Calculations on Si substituting for Al paired with C substituting for N at the 180° domain wall on (11-20) in wurtzite AlN (the armchair inversion boundary, charge 0, defect at (0.333, 0.667, 0) and (-0.333, 0.333, 0) of the non-polar parent's cell, one defect per 107 Å² of wall) with LDA on r²SCAN+rVV10 geometries (remark: not checked against measurements) yield a domain-wall binding energy of the defect (positive = bound) of 0.034 eV and an absolute value of the defect energy difference between the two domains of 0.000 eV.